First-principles data

β-ZnMoO$_{4}$; G0W0 from r²SCAN, before the exciton; one-shot GW bandgap before subtracting the exciton binding energy: 3.88 eV
Ba$_{2}$PbO$_{3}$ [P2$_{1}$/c, #14], (011)-oriented surface; r²SCAN; surface energy γ: 0.33 J/m2
L11 NiCu [R-3m, #166]; r²SCAN (remark: the magnetic order is undecided); magnetic moment: 0.00 μB per atom
ScMo$_{2}$O$_{6}$ [P4$_{2}$/mnm, #136], neutral O monovacancy (V$_\text{O}$), in the oxygen-rich limit; r²SCAN; E$_{f}$: 5.31 eV